Simulation summary

WC run on Li2Na2PbSb2, (10-11)-oriented film, thickness ≈ 8 Å, indices referred to the ordered cell, In substituted for the outermost Li finished: CBM depth below vacuum = 3.49 eV
MS0 run on AuBr3K, (100)-oriented film, thickness ≈ 11 Å, indices referred to the ordered cell, Cl substituted for the outermost Br finished: CBM depth below vacuum = 4.80 eV
BEEF-vdW run on CdZn2O3 (Cc), (010) surface, 5.0 Å film finished: CBM depth below vacuum = 4.56 eV
r2SCAN+D3(BJ) run on HfSe2 (R-3m), sheet, 4 layers finished: CBM depth below vacuum = 5.09 eV
DFT-PBEsol run on Sn2NiF6 (P-3), (10-10) surface, 10.1 Å film finished: CBM depth below vacuum = 4.58 eV
DFT-r2SCAN run on monoclinic BaO3Ti (110) surface (C2/c, No. 15), 15.1 Å thin film finished: CBM depth below vacuum = 1.76 eV [measured: BaO3Ti (phase not stated): electron affinity 3.82 eV (conduction band minimum relative to vacuum)]
DFT-HSE06 run on La2NiTiO6 (P21/c), (010) surface, 11.1 Å film finished: CBM depth below vacuum = 2.40 eV
DFT-r2SCAN run on orthorhombic AsScSe (001) surface (Pnma, No. 62), 18.1 Å thin film finished: CBM depth below vacuum = 4.68 eV
r2SCAN+rVV10 run on Ca2PbBr6, neutral Ca vacancy in a sheet, 27-atom cell finished: CBM depth below vacuum = 6.64 eV
sX-LDA run on Na2CdSnS4 (I-4), (100) surface, 6.4 Å film finished: CBM depth below vacuum = 3.98 eV
DFT-r2SCAN run on monoclinic BaBr2H4O2 (001) surface (C2/c, No. 15), 11.4 Å thin film finished: CBM depth below vacuum = 1.61 eV
DFT-r2SCAN run on tetragonal HfMoO4 (110) surface (I41/amd, No. 141), 7.0 Å thin film finished: CBM depth below vacuum = 2.72 eV
DFT (LDA) run on monoclinic CO3Tl2 (001) surface (C2/m, No. 12), 6.4 Å thin film finished: CBM depth below vacuum = 2.74 eV
DFT-PBEsol run on trigonal F6LiPdRb (11-20) surface (P312, No. 149), 10.5 Å thin film finished: CBM depth below vacuum = 7.30 eV
DFT-HSE06 run on cubic Li2NaSb (110) surface (Fm-3m, No. 225), 16.7 Å thin film finished: CBM depth below vacuum = 2.66 eV
HSE06+D3(BJ) run on rhombohedral S6SnTiZr (R3, No. 146), nanosheet, 2 layers thick (remark: doubtful: the cells may differ in a second way, such as a distortion that only some of them made, so their differences needn't come from the stated change) finished: CBM depth below vacuum = 5.83 eV
r2SCAN+D3(BJ)+SOC run on monoclinic AlCuTe2 (Pm, No. 6), nanosheet, 2 layers thick finished: CBM depth below vacuum = 3.30 eV
DFT-PBEsol run on CuMoO4-III (P-1), (010) surface, 4.8 Å film (remark: not the ground state; doubtful) finished: CBM depth below vacuum = 6.39 eV
r2SCAN+rVV10 run on GeBi2Se4 (R-3m), sheet, 1 layer finished: CBM depth below vacuum = 4.82 eV
DFT-HSE06 run on cubic AsRhTe (001) surface (P213, No. 198), 6.2 Å thin film finished: CBM depth below vacuum = 4.36 eV
DFT-PBEsol run on rhombohedral ordered Sc0.2In0.6Ga0.2N (11-20) surface (R3m, No. 160), 3.4 Å thin film finished: CBM depth below vacuum = 3.55 eV
HISS run on tetragonal P2S6Th (101) surface (P42/m, No. 84), 11.3 Å thin film finished: CBM depth below vacuum = 4.01 eV
optPBE-vdW run on monoclinic BaO6V2 (010) surface (P21/c, No. 14), 10.6 Å thin film finished: CBM depth below vacuum = 4.51 eV
r2SCAN+D3(BJ) run on monoclinic O5V2 (P21/c, No. 14), nanosheet, 1 ML finished: CBM depth below vacuum = 6.40 eV [measured: O5V2 (Pmmn): electron affinity 6.46 eV]
r2SCAN+SOC run on rhombohedral MgPSn (0001) surface (R-3m, No. 166), 9.1 Å thin film finished: CBM depth below vacuum = 2.77 eV
DFT-PBEsol run on CsHgBrI2 (P21/m), (110) surface, 10.2 Å film finished: CBM depth below vacuum = 3.90 eV
DFT-r2SCAN run on Ra2LaOsO6 (Fm-3m), (110) surface, 12.2 Å film (remark: not the ground state) finished: CBM depth below vacuum = 2.94 eV
HISS run on tetragonal Na3S4Ta (100) surface (I-42m, No. 121), 6.2 Å thin film finished: CBM depth below vacuum = 2.37 eV
DFT-r2SCAN run on monoclinic Cl2H3Rb5 (100) surface (C2/m, No. 12), 18.7 Å thin film finished: CBM depth below vacuum = 0.32 eV
HSE03 run on KScSeTe (R3m), (11-20) surface, 4.1 Å film finished: CBM depth below vacuum = 2.65 eV
r2SCAN+D3(BJ) run on orthorhombic ordered Cd0.6Hg0.4Te (100) surface (Imm2, No. 44), 9.2 Å thin film finished: CBM depth below vacuum = 3.98 eV
sX-LDA run on cubic CaNaP (110) surface (F-43m, No. 216), 9.5 Å thin film finished: CBM depth below vacuum = 2.75 eV